Compound & Space group & Case & Functional & Defect formation energy (no ionic relaxation) [eV] & ΔM$_{tot}$ [μB] \\
\hline
V5Ge3 & I4/mcm & neutral Ge vacancy, site 4a at 0 0 0.25, Ge-rich & r²SCAN & 2.25 & 0.0 \\
AlGa$_3$N$_4$ & Cm & neutral point defect V$_{Ga}$, under Ga-rich growth conditions, 2a site at x = 0.25, y = 0, z = 0.58 & r²SCAN & 8.00 & 3 \\